GGA-PBEsol predicts that the Sc3InN4 (010) surface (C2/m) (6.4 Å film) has a surface energy of 2.38 J/m².
SevenNet-0 (machine-learned potential) gives the NaNbO3 (11-20) surface (R3c) (8.2 Å film) a surface energy of 0.82 J/m².
GGA-PBE gives the (110) surface of FeCu3 (P4/mmm) (3.6 Å film) a surface energy of 1.60 J/m².
GGA-PBEsol predicts that the Mn (001) surface (Fm-3m) (3.5 Å film) (remark: doubtful) has a surface energy of 4.01 J/m².
GGA-PBE predicts that the AlNO4 (100) surface (I-4) (9.2 Å film) has a surface energy of -0.72 J/m².
PET-OMat-S (machine-learned potential) gives the Ni2GaAs (010) surface (Pmc21) (5.7 Å film) a surface energy of 1.24 J/m².
r²SCAN predicts that the Mg3Zn2O5 (100) surface (C2/m) (8.6 Å film) has a surface energy of 2.87 J/m².
SevenNet-0 (machine-learned potential) gives the TiGeSb (100) surface (P4/nmm) (9.2 Å film) a surface energy of 0.96 J/m².
SevenNet-l3i5+D3(BJ) (machine-learned potential) gives the beta-quartz BeF2 (10-11) surface (13.3 Å film) a surface energy of 0.65 J/m².
revPBE gives the tetragonal HfO2 (100) surface (7.1 Å film) (remark: doubtful: it includes the strain energy of another functional's geometry) a surface energy of 0.76 J/m².
GGA-PBE predicts that the β-Si3N4 (0001) surface (P63/m) (5.8 Å film) (remark: doubtful: it includes the strain energy of another functional's geometry) has a surface energy of 2.60 J/m². When Si3N4 (phase not stated) is measured, the mean surface energy is 1.8 J/m² (clean powder).
PBE+D4 predicts that the (11-20) surface of InGaAlAs3 (P3m1) (8.2 Å film) has a surface energy of 0.75 J/m².
GGA-PBEsol gives the (010) facet of anduoite (RuAs2) (12.3 Å film) a surface energy of 1.59 J/m².
rev-vdW-DF2 gives the InGa2N3 (010) surface (Imm2) (20.0 Å film) (remark: doubtful: it includes the strain energy of another functional's geometry) a surface energy of 1.85 J/m².
PET-OMat-S (machine-learned potential) gives the Ga3Al2Sb5 (11-20) surface (R3m) (8.8 Å film) a surface energy of 0.48 J/m².
SCAN predicts that the GaAlP2 (11-20) surface (P3m1) (11.5 Å film) (remark: doubtful: it includes the strain energy of another functional's geometry) has a surface energy of 0.91 J/m².
r²SCAN gives the CoNiSi4 (001) surface (C2/m) (12.9 Å film) (remark: doubtful: it includes the strain energy of another functional's geometry) a surface energy of 1.99 J/m².
RPBE predicts that the FeNiB2 (100) surface (Pmn21) (7.7 Å film) (remark: doubtful: it includes the strain energy of another functional's geometry) has a surface energy of 2.72 J/m².
GGA-PBEsol gives the KTlCl2 (10-10) surface (P-3m1) (7.5 Å film) a surface energy of 0.14 J/m².
DFT-LDA gives the Ti2GeSi3 (100) surface (C2) (4.2 Å film) (remark: doubtful: it includes the strain energy of another functional's geometry) a surface energy of 1.80 J/m².
revPBE gives the Ta2Si (101) surface (I4/mcm) (9.7 Å film) (remark: doubtful: it includes the strain energy of another functional's geometry) a surface energy of 2.42 J/m².
DFT-LDA gives the Ga3PAs2 (11-20) surface (P3m1) (3.9 Å film) a surface energy of 0.72 J/m².
SevenNet-l3i5 (machine-learned potential) gives the (001) surface of HfZr2N3 (I4/mmm) (6.9 Å film) a surface energy of 1.26 J/m².
r2SCAN+D4 gives the Mg3ZnO4 (11-20) surface (R-3m) (7.6 Å film) (remark: doubtful: it includes the strain energy of another functional's geometry) a surface energy of 2.40 J/m².
GGA-PBEsol predicts that the Mg3F2Br4 (100) surface (I4/mmm) (7.7 Å film) has a surface energy of 0.12 J/m².
MS2 predicts that the zinc-blende AlAs (110) surface (F-43m) (18.2 Å film) (remark: doubtful: it includes the strain energy of another functional's geometry) has a surface energy of 0.89 J/m².
PW91 gives the L12 Cu3Pt (111) surface (6.5 Å film) (remark: doubtful: it includes the strain energy of another functional's geometry) a surface energy of 1.39 J/m².
GGA-PBEsol gives the Sr2TiSnO6 (100) surface (I4/m) (5.6 Å film) a surface energy of 0.97 J/m².
r²SCAN gives the (110) surface of TaNbN2 (Cmc21) (8.2 Å film) a surface energy of 3.11 J/m².
DFT-LDA gives the AgCuSn (001) surface (I4/mmm) (19.2 Å film) (remark: doubtful: it includes the strain energy of another functional's geometry) a surface energy of 0.72 J/m².
SevenNet-l3i5 (machine-learned potential) gives the Pd2Ni3 (001) surface (C2/m) (5.5 Å film) a surface energy of 2.02 J/m².
EAM (force field) gives the PdPt2Ni (110) surface (Pmmm) (4.5 Å film) (remark: doubtful) a surface energy of 2.06 J/m².